Computed values

| Compound | Symmetry | Method | Remark | Result |
|---|---|---|---|---|
| AlGaN₂ | #26 | GW (G₀W₀@r2SCAN) | - | calculated direct band gap 4.86 eV; renormalisation factor Z at the valence-band maximum 0.79; quasiparticle weight at the conduction band minimum 0.83; calculated band-gap energy (incl. SOC) 4.85 eV; calculated spin-orbit-corrected direct band-gap energy 4.85 eV |
| Ni₃MnCr₂P₆O₂₄ | #146 | HSE06 hybrid DFT | - | calculated direct band gap 0.25 eV |
| NiTb₆Br₁₀ | #2 | HSE06 hybrid DFT | 4f levels left out | calculated direct band gap 0.88 eV |
| RhCoBi₂O₆ | #14 | HSE06 hybrid DFT | - | calculated direct band gap 0.56 eV |
| Na2S5 | Pba2 | r2SCAN meta-GGA | - | calculated direct band gap 1.84 eV |
| GaOF | #59 | HSE06 hybrid DFT | - | calculated direct band gap 5.08 eV; calculated band-gap energy (incl. SOC) 5.08 eV |
| SrMg2MoN4 | Pmn21 | HSE06 hybrid DFT | - | calculated direct band gap 4.17 eV; calculated band-gap energy (incl. SOC) 3.96 eV |
| C12H12ClNO5 | P21 | HSE06 hybrid DFT | - | calculated direct band gap 4.77 eV; calculated band-gap energy (incl. SOC) 4.77 eV |